First-principles data

| Formula | System | Method | Remark | Result |
|---|---|---|---|---|
| amorphous 3:1:1 indium-gallium-zinc oxide | In atom (bonded to 5 O; 3.24 Å from the defect) at interstitial H (charge -1; as H on metal; nearest metals Zn at 1.7 Å, In at 1.8 Å, Zn at 2.8 Å, Ga at 3.1 Å and In at 3.2 Å) | HSE06 on r2SCAN geometries | such values missed their lab check, which had only other elements; a learned potential made the glass; usually not the lowest form at this charge | indium-115 quadrupolar coupling C_Q -227 MHz |
| amorphous ternary oxide containing indium and gallium in a mole ratio of 1 to 5 | In atom (bonded to 5 O; 3.56 Å from the defect) at an O vacancy (charge 0; the missing O was bonded to 1 In and 2 Ga; nearest metals Ga at 1.5 Å, In at 1.8 Å, Ga at 2.3 Å, Ga at 3.2 Å and Ga at 3.4 Å) | r2SCAN meta-GGA | such values missed their lab check, which had only other elements; a learned potential made the glass | indium-115 quadrupolar coupling C_Q 135 MHz; asymmetry η_Q of the quadrupole coupling tensor 0.52 |